compound  space group  system  theory  remark  result  expt.
Ti₃NbCN₃  No. 99  -  GFN1-xTB (tight binding)  -  volume 8.8 Å³ per atom  -
alpha-SnS  Pnma  +1% biaxial strain in the (100) plane  r2SCAN  -  calculated band gap 1.30 eV  unstrained SnS (Pnma): band gap = 1.1 eV
Sc₂Co₂RuIr  No. 12  -  r2SCAN  doubtful: the reference from which the result counts may be unsound  energy of mixing from Sc2Ru3Ir and Sc2Co3Ir in the R-3m structure -89.23 meV/atom  -
Ba₂Sr₃Pt  No. 12  -  PET-OMAD-S (machine-learned potential)  -  volume 47.2 Å³ per atom  -
Cd₃Hg₂S₅  No. 160  -  r2SCAN+D3(BJ)  -  calculated smallest direct gap 0.575 eV  -
Ag2Bi2S3Se  C2  -  r2SCAN  -  mean electron effective mass 0.22 electron masses  -
Cs2CaTeS  Ima2  -  HSE06  -  density 3.469 g/cm³; mean distance to the nearest neighbour 3.099 Å; lattice constant a 7.532 Å; lattice constant b 8.152 Å; lattice constant c 14.52 Å; mean distance from Te to its 2 nearest neighbours 3.085 Å  -
Sc₃CoAl₃Ge₂  No. 189  -  SCAN  doubtful: it includes the strain energy of another functional's geometry  formation energy -0.80 eV per atom  -